diamond cubic Si [Fd-3m], As on Si's site next to interstitial Cl, charge 0, Cs symmetry / RPBE at r2SCAN's lattice / Cl–Si bond length at the defect (64-site supercell, single k-point) 2.089 Å
Ru(0001), with a quarter layer of O in hcp hollows (2×2), Cl atom (in C2H6ClSi; bonded to Si, and to Ru of the surface) of reacted SiMe2Cl2 (split into C2H6ClSi (on O and Ru) and Cl (on Ru)), coverage 0.99 per nm² / r2SCAN+rVV10 (remark: other products may be lower) / Cl–Si bond length 2.14 Å / adsorbate–surface Cl–Ru bond length 2.58 Å / height above the topmost non-hydrogen atom of the adsorbate-free surface 1.3 Å
amorphous SiO2 with 4.1 OH groups/nm², Cl atom (in a molecule with no bond to the surface; bonded to Si; one of 6 alike) of intact adsorbed Si2Cl6, 0.69 nm⁻² coverage / r2SCAN+rVV10 (remark: one small patch, and a learned potential made the glass; the surface is metastable, as it has a lower form) / Cl–Si bond length 2.04 Å / height above the topmost non-hydrogen atom of the adsorbate-free surface 0.7 Å